DFT results

r2SCAN+rVV10 run on amorphous SiO2 bearing 4.1 OH per nm², with adsorbed H2Se, coverage 0.69 per nm², intact (remark: one small patch, and a learned potential made the glass; the surface is metastable, as it has a lower form) finished: net charge of the adsorbed species by Bader partitioning = 0.07 e, change in vacuum level on adsorption = 0.07 eV
r2SCAN+rVV10 run on 1,3-dimethylimidazol-2-ylidene adsorbed on bare θ-TaN(0001), ending in Ta, coverage 1.12 per nm², intact (remark: the surface is metastable, as it has a lower form) finished: net charge of the adsorbed species by Bader partitioning = -1.71 e, Δφ upon adsorption = -1.68 eV
rev-vdW-DF2 run on SiH(CH3)2 adsorbate on Ru(0001) finished: net charge of the adsorbed species by Bader analysis = 0.21 e, adsorbate-induced work function change, one adsorbate per 1.02 nm² = -0.67 eV, harmonic ν_max of the adsorbate = 3020 cm-1
r2SCAN+rVV10 run on dicobalt hexacarbonyl tert-butylacetylene adsorbed on Si(111), with one CH3 on each top Si atom, coverage 0.87 per nm², intact finished: net charge of the adsorbed species by Bader partitioning = -0.03 e, change in vacuum level on adsorption = 0.25 eV
rev-vdW-DF2 run on Cp adsorbed on Ir(211) finished: net charge of the adsorbed species by Bader analysis = -0.13 e, adsorbate-induced work function change, one adsorbate per 1.09 nm² = -0.81 eV, harmonic ν_max of the adsorbate = 3109 cm-1
rev-vdW-DF2 run on Si-terminated TiSi(210) (lattice constants b < c < a) with adsorbed SiBrCH3 finished: net charge of the adsorbed species by Bader analysis = -0.39 e, adsorbate-induced work function change, one adsorbate per 0.97 nm² = -0.23 eV, harmonic ν_max of the adsorbate = 3035 cm-1
rev-vdW-DF2 run on COOH adsorbed on Si-terminated Mo5Si3(110) finished: net charge of the adsorbed species by Bader analysis = -0.58 e, adsorbate-induced work function change, one adsorbate per 1.01 nm² = -0.40 eV, harmonic ν_max of the adsorbate = 3477 cm-1
r2SCAN+rVV10 run on O3 on TiN(111) with surface NH groups at full coverage in the next nitrogen lattice positions, coverage 1.08 per nm², intact (remark: an idealized termination; at best metastable, as a reacted form is lower in r2SCAN+rVV10; a bond of the surface opens) finished: net charge of the adsorbed species by Bader partitioning = -1.23 e, Δφ upon adsorption = 1.68 eV
r2SCAN+rVV10 run on Ta(NMe2)5 adsorbed on hydroxylated rutile SnO2(110), with 4.7 terminal OH and 4.7 bridging OH per nm², coverage 0.78 per nm², intact (remark: the gap nearly closes, so it's sensitive to the cell and method) finished: net charge of the adsorbed species by Bader partitioning = 0.21 e, change in vacuum level on adsorption = -0.96 eV
r2SCAN+rVV10 run on amorphous Ta2O5 bearing 4.7 OH per nm², with adsorbed SiCl4, coverage 0.79 per nm², intact (remark: one small patch, and a learned potential made the glass; the surface is metastable, as it has a lower form; at best metastable, as a reacted form is lower in r2SCAN+rVV10) finished: net charge of the adsorbed species by Bader partitioning = 0.00 e, change in vacuum level on adsorption = 0.10 eV
rev-vdW-DF2 run on atomic N adsorbed on Si-terminated C54-TiSi2(111) finished: net charge of the adsorbed species by Bader analysis = -2.08 e, adsorbate-induced work function change, one adsorbate per 1.36 nm² = -0.01 eV, harmonic ν_max of the adsorbate = 774 cm-1
r2SCAN+rVV10 run on SiCl4 on H-terminated 4H-SiC(0001), all top-layer Si dangling bonds capped by H, coverage 1.02 per nm², intact finished: net charge of the adsorbed species by Bader partitioning = -0.01 e, change in vacuum level on adsorption = -0.03 eV
r2SCAN+rVV10 run on aniline adsorbed on hydroxylated wurtzite ZnO(0001), with 5.6 bridging OH per nm², coverage 0.92 per nm², intact (remark: the slab has an unscreened polarization field; a bond of the surface opens) finished: net charge of the adsorbed species by Bader partitioning = 0.06 e, change in vacuum level on adsorption = 0.30 eV
r2SCAN+rVV10 run on amorphous HfO2 with 6.7 F per nm², with adsorbed CH4, coverage 0.84 per nm², intact (remark: one small patch, and a learned potential made the glass; the surface is metastable, as it has a lower form) finished: net charge of the adsorbed species by Bader partitioning = 0.01 e, change in vacuum level on adsorption = -0.15 eV
rev-vdW-DF2 run on cyclo[C(CHC)CHCHCHCH] surface species on rhodium (111) finished: net charge of the adsorbed species by Bader analysis = -0.46 e, adsorbate-induced work function change, one adsorbate per 1.01 nm² = -0.93 eV, harmonic ν_max of the adsorbate = 3107 cm-1
r2SCAN+rVV10 run on Mo(NMe2)4 adsorbed on β-Si3N4(0001) with 6.0 F and 6.0 NH per nm², coverage 0.67 per nm², intact finished: net charge of the adsorbed species by Bader partitioning = 0.05 e, change in vacuum level on adsorption = -0.13 eV